With HSE06, we obtain for interstitial C near the interface of SiO2 on 4H-SiC(11-20) (6.3 Å into the 4H-SiC from interface 2, bonded to 1 C + 2 Si at charge +2, bonded to 1 C + 3 Si at charge -2) (remark: one site in one model; this method missed its lab check) a vertical level above valence band of 4H-SiC (charge -1 to -2) of 3.18 eV, a relaxation energy after the vertical transition (charge -1 to -2) of 0.39 eV, a vertical level above valence band of 4H-SiC (charge -2 to -1) of 2.34 eV, a relaxation energy after the vertical transition (charge -2 to -1) of 0.45 eV and a mass-weighted displacement ΔQ between the charge states (-1/-2) of 1.1 amu^½ Å.
With HSE06, we obtain for substitutional Si on the C site near the Al2O3/4H-SiC(0001) interface (C face ((000-1)) of 4H-SiC in contact with Al2O3, interface 2, 0.5 Å in on the 4H-SiC side, 1 O + 3 Si neighbours bonded) (remark: one site in one model; a metastable level; involves a charge that breaks a bond of the interface's own; not converged with the cell's size; this method missed its lab check; includes rebonding) a vertical level above valence band of 4H-SiC (charge -1 to 0) of 0.17 eV, a relaxation energy after the vertical transition (charge -1 to 0) of 1.73 eV and a mass-weighted displacement ΔQ between the charge states (0/-1) of 12.7 amu^½ Å.